{"formula": "ZrN (zirconium nitride)", "sg": "Fm-3m, cubic", "case": "under a constant hydrostatic pressure of 4 GPa, in tension along [100], other stresses relaxed, stress and strain counted from the hydrostatic state", "xc": "DFT (r2SCAN)", "remark": "past the first instability in r2SCAN", "Zr-N bond length (most elongated bond of this type) under a tensile strain of 10% [Å]": 2.510, "Zr-N bond length (most elongated bond of this type) under a tensile strain of 12.5% [Å]": 2.567, "Zr-N bond length (most elongated bond of this type) under a tensile strain of 15% [Å]": 2.624, "Zr-N bond length (most elongated bond of this type) under a tensile strain of 17.5% [Å]": 2.681}